Simulation summary

beta-Si3N4, C_{Si}–C_{Si}, net charge -4, C1 with pseudo-Cs symmetry by r2SCAN (remark: the structure may be metastable in r2SCAN; further local modes may be missing) -> bond length C-N (the shortest at the defect) 1.189 Å, bond length C-C (at the defect) 1.306 Å, net spin moment 0 μB
alpha-Al2O3 [R-3c, #167], C_{O}–N_{O}, C1-symmetric defect with net charge -1 by PBEsol at r2SCAN's lattice -> bond length C-N (at the defect) 1.770 Å, mean distance from N to 2 Al neighbours (for the defect's N) 1.853 Å